Computed values

According to PBEsol, VFeNi₄ (Cmmm) (at the lattice parameters of VFePd₄) (remark: doubtful) has a bulk modulus B of 37 GPa.